Calculated properties

[B2GP-PLYP-D3(BJ)//ωB97X-D3(BJ)] gas-phase ion-pair formation e⁻ + SbCl2(NEtMe) → SbCl2⁻ + NEtMe⁺ (rearranged) + e⁻ (remark: not checked against measurements; a ground state's spin is unsure): Eth (thermochemical, 0 K) = 5.78 eV
[rev-vdW-DF2] α-cristobalite SiO2(101) with 4.9 single silanols per nm², band of the antisymmetric Hf-Cl stretch of Cl bonded to Hf (one mode per cell) at the reacting site after the step Hf-O-H* + HfCl4 → Hf-O-HfCl3* + HCl (earlier: HfCl4 binds at O-H and loses Cl as HCl, then H2O replaces the grafted group's Cl with OH, releasing HCl (three times)), 1.6 nm² cell (remark: the product may have lower forms): d_avg of the bonds involved in the stretching mode = 2.411 Å
[rev-vdW-DF2] the reaction CH3Br* → CH3* + Br* on Al-terminated D023-ZrAl3(110): dTS(C-Br), breaking bond = 2.49 Å, modulus of the imaginary harmonic frequency of the transition structure on a rigid slab = 203 cm⁻¹, Q_ads^TS (Bader, net) = -0.63 e, ZPE correction to Ea,fwd = -0.10 eV
[r2SCAN+rVV10] 2×1-reconstructed Si(001) with unrebonded SB steps, otherwise H-terminated, reaction BH2* + H* → BH* + H2(g) (elimination from an adsorbed fragment; the group's H leaves with the other site's H) at two neighbouring atoms of a step's edge (Si-BH2 and Si-H), 4.73 nm² cell (remark: not checked against measurements; a spin crossing wasn't calculated; other bonds change too; the path's product lies well above the lowest): reverse barrier from the adsorbed products = 0.22 eV
[r2SCAN meta-GGA] amorphous In-Ga-Zn oxide (In:Ga:Zn = 1:1:2), O atom (bonded to 2 In, 1 Ga and 1 Zn; 2.40 Å from the defect) at an O vacancy holding two H (charge +2; as one H on metal and a hydroxyl; the missing O was bonded to 1 In, 1 Ga and 2 Zn; nearest metals Zn at 2.0 Å, Zn at 2.0 Å, In at 2.2 Å, Ga at 2.4 Å and Zn at 3.4 Å) (remark: such values missed their lab check; a learned potential made the glass): ¹⁷O quadrupole coupling constant (C_Q) = 4.08 MHz, EFG asymmetry parameter η = 0.12
[rev-vdW-DF2] clean Mo(110), band of the C-H stretch of CH2 bonded to C and three Mo (the higher in wavenumber of 2 such; one mode per cell) at the reacting site after the step Et* → CH2=CH2* + H* (earlier: Et is adsorbed alone), 1.1 nm² cell (remark: not checked against measurements; the product may have lower forms): IR intensity per cell with the field normal to the surface = 0.0 km/mol
[r2SCAN+rVV10] hydrogenated amorphous silicon carbide (SiC:H) with 42% H (modelled as Si40C44H60), reaction Si-H + CH3OH → Si-OCH3 + H2 of one molecule with one Si-H bond, at one 1.48 Å bond picked as typical, with the attacked Si bonded to 1 H, 1 C and 2 Si, and the leaving H to 1 Si (remark: the glass is a bond-switching model): ΔZPE of the pre-reaction complex (vs. free molecule + bare glass) = 0.09 eV, zero-point vibrational energy (ZPVE) correction to the saddle-point energy relative to the free molecule and the gas-free glass = -0.08 eV, zero-point vibrational energy correction to ΔE_rxn (from the separated molecule and glass, by-product taken out to the gas phase) = -0.15 eV
[r2SCAN meta-GGA] Cu substituted for Mo at the coincidence heterointerface between (110)-oriented tetragonal MoSi₂ and (110)-oriented bcc Ta, one solute atom per 1.06 nm², matched at 3:7 surface cells, rotated by 24.7°, Ta strained by 1.4% and -3.1% (remark: not checked against measurements; an idealized interface, with no sites tried inside the Ta; the conductor would break within itself first): E_seg,FS referenced to a substitutional solute in bulk MoSi₂, solute on the Ta fracture surface, negative if attractive = -1.89 eV
[RPBE on r2SCAN geometries] TaN (P-6m2), Be migration by the vacancy mechanism, on Ta's site, paired with a vacancy of Ta (remark: not checked against measurements; a structure wasn't relaxed in its final electronic state; activation energies built on it missed their lab check): migration energy along [001] = 2.68 eV, upper-bound activation energy for migration in three dimensions = 3.12 eV, peak energy of the highest impurity–vacancy exchange step, measured from the most strongly bound impurity–vacancy pair = 2.68 eV
[DFT (PBEsol)] amorphous InGaZnO4 with 6.9 OH per nm², band of the Ga-O stretch of OH bonded to Ga and In (one mode per cell) at the reacting site after the step O-SiH2(NHtBu)* + H2O → O-SiH2(OH)* + tBuNH2 (earlier: SiH2(NHtBu)2 binds at O-H and loses NHtBu as tBuNH2), 1.2 nm² cell (remark: not checked against measurements; one small patch, and a learned potential made the glass; the product may have lower forms; rough, from few k-points): IR band intensity per simulation cell (sum over both field directions parallel to the surface) = 170 km/mol
[r2SCAN on HSE06 geometries] monoclinic HfO2 (P21/c), Ba on Hf's site next to Nb on Hf's site, charge 0, spin 1/2, about C1 symmetry, nucleus: Nb with 7 O at 1.82 to 2.28 Å, part of the defect, 4.68 Å from the atom with the most spin (remark: this charge is never the stable one): Voronoi spin population of the atom = 0.000 electrons
[r2SCAN meta-GGA] amorphous In-Ga mixed oxide with a molar In-to-Ga ratio of 3:1, O atom (bonded to 4 In; 3.98 Å from the defect) (the higher in coupling of 2 such) at interstitial H (charge +1; as a hydroxyl; nearest metals In at 2.6 Å, In at 2.6 Å, In at 2.6 Å, In at 2.8 Å and In at 3.2 Å) (remark: such values missed their lab check; a learned potential made the glass; includes a lasting rearrangement of the glass): ¹⁷O quadrupole coupling constant (C_Q) = 2.20 MHz, EFG asymmetry parameter η = 0.67
[HSE06 hybrid DFT] an O vacancy in amorphous In-Ga-Mg oxide (In:Ga:Mg = 1:1:1) (remark: a learned potential made the glass; probably too shallow; leaves out levels buried in the valence band): site-to-site spread (SD) of the occupied defect Kohn-Sham eigenvalue, charge state 0 = 0.43 eV
[DD-r2SCAN] bixbyite In₂O₃, Mg on the In site neighboring Zr on the In site, in its lowest form at each charge (remark: not checked against measurements): relaxation volume in charge state 0 = -4.8 Å3, minimum dE_f/dε over defect orientations for biaxial tensile strain in the (001) plane, charge state 0 = 49 meV/%, upper bound over defect orientations of the formation energy change per unit tensile biaxial strain in the (001) plane, defect charge 0 = 61 meV/%, minimum ∂E_form/∂ε over orientations, uniaxial tension along [110] with lateral relaxation, charge state 0 = 11 meV/%, strain sensitivity of the defect formation energy under [110] uniaxial tensile stress, signed maximum over orientations (q = 0) = 25 meV/%
[rev-vdW-DF2] the reaction Ir(CH2CHCHCH2)(Cp)* → Ir(CH2CHCHCH)(Cp)* + H* on Ir(100): dTS(C-H), breaking bond = 1.78 Å, modulus of the imaginary harmonic frequency of the transition structure on a rigid slab = 296 cm⁻¹, Q_ads^TS (Bader, net) = 0.54 e, ZPE correction to Ea,fwd = -0.08 eV
[r2SCAN meta-GGA] Ti2N (P42/mnm), cleavage on the (001) plane, anti-rutile-type structure, cut between atomic planes 1.51 Å apart, with Ti and N outermost on both sides (remark: r2SCAN probably overstates the clean faces' magnetism): largest magnetic moment on any atom after rigid separation by 1.05 Å = 0.13 μ_B, largest magnetic moment on any atom after rigid separation by 1.4 Å = 0.24 μ_B, largest magnetic moment on any atom after rigid separation by 1.9 Å = 0.38 μ_B, largest magnetic moment on any atom after rigid separation by 2.6 Å = 0.55 μ_B, largest magnetic moment on any atom after rigid separation by 3.6 Å = 0.58 μ_B, largest site magnetic moment with the two halves moved rigidly far apart = 0.58 μ_B
[HSE06 ΔSCF on r2SCAN+rVV10 geometries] fluorinated β-Ga₂O₃(010) with 2.9 terminal F/nm² and 8.7 bridging F/nm², surface Ga atom (bonded to 2 O and 2 F, and to Cl of the adsorbate; 1.2 Å below the adsorbate-free surface's top heavy atom) beside reacted HfCl4 (split into Cl3Hf (on F and Ga) and Cl (on Ga)), coverage 0.73 per nm² (remark: its lab check passed, but had no case like this; the surface is metastable, as it has a lower form; its calibration, in a metal, may not carry over; other products may be lower): Ga 2p3/2 binding energy (referenced to the vacuum level of the adsorbate-free surface, calibrated to one measured line) = 1125.30 eV
[r2SCAN on HSE06 geometries] α-Al₂O₃, Cl on the O site neighboring Y on the Al site, charge 0, spin 1/2, about C1 symmetry, nucleus: Cl with 3 Al at 2.12 to 2.24 Å and 1 Y at 2.44 Å, part of the defect, 2.44 Å from the atom with the most spin (remark: this charge is never the stable one): ³⁵Cl NQCC = 17.1 MHz, Voronoi spin population of the atom = 0.084 electrons
[r2SCAN on HSE06 geometries] 4H-SiC, Sc on the Si site neighboring vanadium on the Si site, 4H polytype, charge +1, spin 1/2, on the quasi-cubic site of Si and the quasi-cubic site of Si, about C1 symmetry, nucleus: C with 4 Si at 1.88 to 1.90 Å, 2.81 Å from the atom with the most spin, the higher in isotropic coupling's size of 2 such (remark: in a test radical the isotropic part was over 25% off the all-electron value): isotropic ¹³C hyperfine coupling constant = 18.8 MHz, b(¹³C) (where A∥ = a + 2b) = 8.66 MHz
[HSE06 at r2SCAN's lattice] hexagonal GaN, B on the Ga site neighboring Ca on the Ga site, charge 0, Cs symmetry, local vibrational mode: the 3rd highest of 9, mostly of atoms other than the defect's B: harmonic vibrational wavenumber = 848 cm⁻¹
[LAK on r2SCAN geometries] Pmc21 MgZnO₂ doped with 1.3×10^21 cm^-3 F on O sites (3.12% substitution), ordered alloy, periodic array of neutral dopants, site beside 2 Mg and 2 Zn, at the undoped r2SCAN lattice, site symmetry m, no spin-orbit coupling (remark: the same calculation in HSE06 missed its lab check; another form is close in energy, and other methods may prefer it): computed doped-minus-undoped band gap difference using the host-like band edges = -0.082 eV
[harmonic transition-state theory on RPBE//rev-vdW-DF2] the reaction Si3H8* → SiH3SiH2* + SiH3* on Si-terminated NbSi2(10-12) precovered with 7.8 CH3O per nm², 1.53 nm² cell (remark: the surface itself rearranges; an adsorbed state may be short-lived; it may split as it lands; only an estimate, as no saddle converged; the reactant is unbound in this method, so this means little): base-10 logarithm of the forward reaction rate constant in s⁻¹ at 200 °C = -15.7, base-10 logarithm of the forward reaction rate constant in s⁻¹ at 300 °C = -11.3, base-10 logarithm of the forward reaction rate constant in s⁻¹ at 400 °C = -8.1
[harmonic transition-state theory on rev-vdW-DF2] the reaction AlH3(N(CH3)3)* → AlH2(N(CH3)3)* + H* on Al-terminated Al3Ta(110) precovered with 3.6 N(CH3)2 per nm², 1.4 nm² cell (remark: this method missed its lab check on clean surfaces' barriers; an adsorbed state may be short-lived; the layer rearranges into a higher form than its reference, and a lower one may exist; only an estimate, as no saddle converged; may be too fast, as any rise to the separated fragments isn't counted): base-10 logarithm of the forward reaction rate constant in s⁻¹ at 200 °C = 10.9, base-10 logarithm of the forward reaction rate constant in s⁻¹ at 300 °C = 10.7, base-10 logarithm of the forward reaction rate constant in s⁻¹ at 400 °C = 10.5
[harmonic transition-state theory on rev-vdW-DF2] the reaction SiH3SiH2* → SiH3* + SiH2* on Ru/Si-terminated CsCl-type RuSi(110) precovered with 8.2 Si per nm², 0.97 nm² cell (remark: this method missed its lab check on clean surfaces' barriers; the surface itself rearranges; an adsorbed state may be short-lived): base-10 logarithm of the forward reaction rate constant in s⁻¹ at 200 °C = 9.6, base-10 logarithm of the forward reaction rate constant in s⁻¹ at 300 °C = 9.8, base-10 logarithm of the forward reaction rate constant in s⁻¹ at 400 °C = 10.0
[harmonic transition-state theory on RPBE//rev-vdW-DF2] the reaction SiCl2F2* → SiCl2F* + F* on Si/Ti-terminated Ti5Si3(0001) (remark: the program warned about an electronic state; the barrier may be too low, as DFT didn't follow the whole path; it probably has a faster way to split): base-10 logarithm of the forward reaction rate constant in s⁻¹ at 200 °C = 11.2, base-10 logarithm of the forward reaction rate constant in s⁻¹ at 300 °C = 11.5, base-10 logarithm of the forward reaction rate constant in s⁻¹ at 400 °C = 11.7, log10 of the reverse reaction rate per site in s⁻¹ at unit coverages and 300 °C = -0.2, log10 γ at 300 °C, γ = reaction probability per gas-surface collision = 0.0
[CCSD(T)//ωB97X-D3(BJ)] gas-phase dissociative electron attachment e⁻ + InMe2(NEtMe) → InMe(NEtMe)⁻ + CH3 (remark: not checked against measurements): Eth (thermochemical, 0 K) = 1.07 eV
[LAK on r2SCAN geometries] amorphous In-Zn mixed oxide with a molar In-to-Zn ratio of 5:1, O atom (bonded to 3 In and 1 Zn at 2.14 to 2.44 Å), defect-free, quenched sample 4 (remark: such values missed their lab check; a learned potential made the glass): ¹⁷O quadrupole coupling constant (C_Q) = 3.28 MHz
[HSE06 on r2SCAN geometries] amorphous In-Ga-Zn oxide (In:Ga:Zn = 3:1:1), In atom (bonded to 6 O; 3.59 Å from the defect) at an O vacancy (charge 0; the missing O was bonded to 2 In, 1 Ga and 1 Zn; nearest metals Ga at 1.4 Å, In at 2.0 Å, In at 2.2 Å, Zn at 2.6 Å and Ga at 3.2 Å) (remark: such values missed their lab check, which had only other elements; a learned potential made the glass; it may ionize in a larger cell): C_Q(¹¹⁵In) = 284 MHz
[HSE06 ΔSCF on r2SCAN+rVV10 geometries] hydroxyl-terminated hexagonal La₂O₃(0001) with a surface OH density of 10.0 nm⁻², O atom (in HO2; bonded to O, and to 3 La of the surface) of the adsorbed product of the step OH* + H2O2 → OOH* + H2O, coverage 0.83 per nm² (remark: its lab check passed, but had no case like this; one of several forms of this termination; the surface is metastable, as it has a lower form; the product may have lower forms; a little less sure, as it converged slowly): O 1s binding energy (referenced to the vacuum level of the adsorbate-free surface, calibrated to one measured line) = 535.23 eV
[r2SCAN+rVV10] Br/Si(001)-(2×1), neutral In atom on Si's site, 2.36 nm² cell: mean bond distance from In in the top atomic layer to neighbouring host atoms = 2.65 Å, average In–host bond length for In in the second atomic layer = 2.57 Å, ⟨d(In–host)⟩, layer 3, between dimer rows = 2.55 Å, mean indium–host bond length in the third atomic layer under a dimer row = 2.55 Å, mean host–In bond length for substitutional In in the fourth atomic layer between the dimer rows = 2.55 Å, mean In–host bond distance at a fourth-layer site beneath a dimer row = 2.52 Å
[PBE0-D3(BJ)//ωB97X-D3(BJ)] gas-phase proton-transfer reaction RhCl₃ + H₂O₂ → Rh(OOH)Cl₂ + HCl (remark: the same calculation in ωB97M-V missed its lab check on activation energies; the saddle lies below the separated products; a ground state's spin is unsure): enthalpy of activation at 298 K (singlet pathway, from separated reactants) = -40.5 kJ/mol
[r2SCAN meta-GGA] amorphous In-Zn oxide (In:Zn = 1:2), Zn atom (bonded to 4 O; to 5 O without the defect; 2.21 Å from the defect) at an O vacancy (charge +2; the missing O was bonded to 1 In and 3 Zn; nearest metals Zn at 1.6 Å, Zn at 2.2 Å, Zn at 2.2 Å, In at 3.2 Å and In at 3.3 Å) (remark: not checked against measurements; a learned potential made the glass; includes a lasting rearrangement of the glass; without the cell's charged background, about 0.2 eV higher per unit of positive charge; with the core hole its sign may differ): Zn 1s binding energy shift in the initial-state approximation, relative to the Zn mean in the pristine film = 0.08 eV, initial-state zinc 1s core-electron binding energy minus that of the same atom without the defect = -0.08 eV